Simulation summary

compound, case, functional, remark, ¹⁷O quadrupole coupling C_Q (eQV_zz/h) [MHz]
a-InGaZnO4 at a low density of 5.24 g/cm³, "O atom (bonded to 2 In, 1 Ga and 1 Zn at 1.83 to 2.54 Å), quenched, defect-free, sample ID 5", LAK on r²SCAN geometries, "such values missed their lab check; a learned potential made the glass; the sign means little, as η is near 1", -1.98